[PET-OMat-S (machine-learned potential)] Pd5Ni [P4/mmm, No. 123]: formation energy per atom = 0.0 eV atom⁻¹
[PET-MAD-S 1.6 (machine-learned potential)] Fr5HF4 [I4/m, No. 87]: formation energy per atom = -2.2 eV atom⁻¹
[SCAN+rVV10] Cs2MgBr4 [I4/mmm, No. 139] (remark: doubtful: it includes the strain energy of another functional's geometry): formation energy per atom = -2.1 eV atom⁻¹
[DFT-LDA] Co3Rh2NiAl6 [Immm, No. 71] (remark: doubtful: it includes the strain energy of another functional's geometry): formation energy per atom = -0.8 eV atom⁻¹